formula, system, method, remark, result
Al(CH3)F* → Al(CH3)* + F* on the Al-terminated Al3Ti(110) surface, -, r2SCAN+rVV10//rev-vdW-DF2, this method puts whole depositions too far uphill, ΔE of reaction with adsorbates at infinite separation 0.47 eV
Ru(acac)(CO)2* → Ru(CO)2* + acac* on Ru(0001), acac: acetylacetonate, RPBE//rev-vdW-DF2, this method puts whole depositions too far uphill, ΔE of reaction with adsorbates at infinite separation 0.26 eV
"Cu2O(100) with a bridging OH density of 5.6 nm⁻², as a model of the native oxide on Cu", "reaction [C6H6N]* + Hf(NMe2)4 → NMe2* + [C6H6N]Hf(NMe2)3 (Hf(NMe2)4 = tetrakis(dimethylamido)hafnium) at a full inhibitor layer of aniline (bound by aniline + OH* → C6H6N* + H2O; 4.2 per nm²), less one molecule per cell,, surface cell area 1.43 nm²", optB88-vdW//r2SCAN+rVV10, not checked against measurements; the separated products may be too high, "overall reaction energy, separated reactants to separated products 1.31 eV"
CH2CH* → CH2* + CH* on Al-terminated θ-CuAl2(001), -, optB88-vdW//rev-vdW-DF2, not checked against measurements, ΔE of reaction with adsorbates at infinite separation -0.41 eV
"amorphous Si2N2O with 1.7 NH2, 3.4 OH and 3.4 NH per nm²", "reaction N-H* + SiH3Me → N-SiH2Me* + H2 (SiH3Me = methylsilane), 1.18 nm² cell", HSE06-D3(BJ)//r2SCAN+rVV10, not checked against measurements; its edge-sharing tetrahedra may be unusually reactive; one patch of a glass that a learned potential made; the slab has a lower form, "reaction energy from the separated reactants to the adsorbed products -0.62 eV; overall reaction energy, separated reactants to separated products -0.55 eV; energy required to desorb the gaseous product 0.06 eV"
otherwise clean Si(001)-2×1 with its in-plane lattice constant strained by −3.0%, "reaction SiH2* → SiH* + H* (decomposition of an adsorbed fragment; the group's H moves to a surface Si atom that is bonded to its site) bridging neighbouring atoms of two dimers in one row (Si and Si), 2.22 nm² supercell", r2SCAN+rVV10, "not checked against measurements; a state with two lone dangling bonds may have a lower, spin-polarized form; its electronic state is in doubt", reaction energy ΔE 0.08 eV
the reaction SiH2Cl2* → SiHCl2* + H* on Si-terminated CoSi2(111), -, r2SCAN+rVV10//rev-vdW-DF2, not checked against measurements, ΔE of reaction with adsorbates at infinite separation -1.28 eV
clean C54-TiSi2(001), "reaction MoO2Cl2 → MoOCl* + O* + Cl* (in which further bonds part too), surface cell area 1.57 nm²", optB88-vdW//r2SCAN+rVV10, not checked against measurements; other bonds change too; the slab has a lower form, "reaction energy before product desorption, relative to the separated reactants, with the surface annealed -5.75 eV"
(2×1)-reconstructed Ge(100) carrying one Cl on every dimer atom, "etch step (*Ge)2GeCl2 → the surface without it + GeCl2(g) (GeCl2 leaving; once the site has reacted with 1 HCl), 1.28 nm² supercell", rev-vdW-DF2//r2SCAN+rVV10, r2SCAN+rVV10 missed its lab check on desorption; includes the strain of a crowded layer, ΔE_r for forming the separated products 1.06 eV; ΔE_des of the gaseous product 0.62 eV
amorphous SiO2 with 4.1 OH per nm², "reaction O-H* + PH3 → O-PH2* + H2, 1.45 nm² cell", optB88-vdW//r2SCAN+rVV10, not checked against measurements; one patch of a glass that a learned potential made; the slab has a lower form, "reaction energy from the separated reactants to the adsorbed products -0.12 eV; overall reaction energy, separated reactants to separated products -0.04 eV; energy required to desorb the gaseous product 0.08 eV"
reaction MoCl* + H* → Mo* + HCl* on Si-terminated hexagonal MoSi2(10-11), -, r2SCAN+rVV10//rev-vdW-DF2, this method puts whole depositions too far uphill, ΔE of reaction with adsorbates at infinite separation 2.70 eV
the reaction H2O* → OH* + H* on W(110), -, r2SCAN+rVV10//rev-vdW-DF2, not checked against measurements, ΔE of reaction with adsorbates at infinite separation -1.53 eV
non-crystalline Al2O3 with 7.2 surface OH groups per square nanometer, "reaction [C2H3O2]* + Mo(MeCp)(CO)2(NO) → [C2H3O2]Mo(MeCp)(CO)(NO)* + CO (Mo(MeCp)(CO)2(NO) = dicarbonyl(methylcyclopentadienyl)(nitrosyl)molybdenum) at a full inhibitor layer of acetic acid (bound by AcOH + OH* → C2H3O2* + H2O; 5.4 per nm²), less one molecule per cell,, surface cell area 1.11 nm²", HSE06-D3(BJ)//r2SCAN+rVV10, not checked against measurements; one patch of a glass that a learned potential made; the reference layer relaxed to a lower form; the slab has a lower form, "reaction energy from the separated reactants to the adsorbed products 0.37 eV; overall reaction energy, separated reactants to separated products 0.58 eV"
the reaction Rh(CH2CHCH2)3* → Rh(CH2CHCH2)2(CH2CHCH)* + H* on Rh(111), -, RPBE//rev-vdW-DF2, this method puts whole depositions too far uphill, ΔE of reaction with adsorbates at infinite separation -1.13 eV
CH3CH2NHCH3* dissociation to CH3NHCH2CH2* + H* at the (111) surface of nickel, -, rev-vdW-DF2, not checked against measurements, ΔE of reaction with adsorbates at infinite separation 0.06 eV
reaction CuCl* + SiH3* → Cu* + SiH3Cl* on Cu(111), -, optB88-vdW//rev-vdW-DF2, this method puts whole depositions too far uphill, ΔE of reaction with adsorbates at infinite separation 0.61 eV
Cl-covered Re(0001) (1.0 Cl atoms per nm² on the terrace), "etch step *ReCl + *Cl → ReCl2(g) (the Re is an adatom, and takes Cl from the terrace), 1.05 nm² supercell", rev-vdW-DF2//r2SCAN+rVV10, not checked against measurements; the open-shell product is less sure, ΔE_r for forming the separated products 6.35 eV; ΔE_des of the gaseous product 6.16 eV
step in which adsorbed RhF6 and adsorbed H react to give adsorbed RhF5 and adsorbed HF on Al/Rh-terminated RhAl(110), -, r2SCAN+rVV10//rev-vdW-DF2, this method puts whole depositions too far uphill, ΔE of reaction with adsorbates at infinite separation -2.26 eV
bare TiN(100) surface, "reaction benzaldehyde → C7H5O* + H* (by C-H scission, with the H going to the surface's N), surface cell area 1.16 nm²", RPBE//r2SCAN+rVV10, not checked against measurements, reaction energy from the separated reactants to the adsorbed products 0.91 eV
SiH* → H* + Si* on the Si-terminated (10-12) surface of TaSi2, -, rev-vdW-DF2, not checked against measurements, ΔE of reaction with adsorbates at infinite separation 0.02 eV
"alpha-AlF3 (01-12), 5-fold coordinated site", "ligand transfer F* + SiHCl(CH3)2 → Cl* + SiHF(CH3)2, which hands Cl to a top Al atom (originally bonded to 5 F), 1.92 nm² supercell", RPBE//r2SCAN+rVV10, not checked against measurements; the ligand ends on another atom, "overall reaction energy, separated reactants to separated products 0.09 eV; ΔE_des of the gaseous product -0.21 eV"
surface decomposition of BBB* to B2* + B* on the Si termination of tetragonal-phase WSi2(112), -, optB88-vdW//rev-vdW-DF2, not checked against measurements; an adsorbed atom has sunk below the surface, ΔE of reaction with adsorbates at infinite separation 0.19 eV
AlN(0001) slab in which three of every four top aluminum atoms carry NH2 and the fourth carries NH3, "reaction N-H* + Mo(NtBu)2(NMe2)2 → N-Mo(NtBu)(NHtBu)(NMe2)2* (Mo(NtBu)2(NMe2)2 = bis(tert-butylimido)bis(dimethylamido)molybdenum), surface cell area 1.00 nm²", ωB97M-V//r2SCAN+rVV10, not checked against measurements; the polar slab has an unscreened field, "reaction energy before product desorption, relative to the separated reactants, with the surface annealed 0.65 eV"
MgF2(110), "ligand transfer F* + Hhfac → hfac* + HF, which hands hfac to a top Mg atom (originally bonded to 5 F), 1.58 nm² supercell", HSE06-D3(BJ)//r2SCAN+rVV10, not checked against measurements; the product has a lower form, "overall reaction energy, separated reactants to separated products 0.15 eV"